Calculated properties

## Ta$_7$N$_9$ in P321
DFT-r2SCAN results
formation energy: -1.25 eV per atom